We ran RPBE on diffusion of Mg along the Mo(110)–TiN(111) coincidence boundary, TiN being Ti-terminated (14:13 supercell match, relative rotation 0.8°, with the strain (0.2% and -2.7%) applied to TiN) (remark: the same calculation in r2SCAN missed its lab check; an idealized interface) and found that its migration barrier of the pair of substitutional Mg and a vacancy on Mo sites (along [-111]) is 1.51 eV, its migration barrier of the pair of substitutional Mg and a vacancy on Mo sites (along [1-12]) is 1.51 eV, its migration barrier of the Mg interstitial or interstitialcy (along [-111]) is 0.68 eV and its migration barrier of the Mg interstitial or interstitialcy (along [1-12]) is 0.68 eV.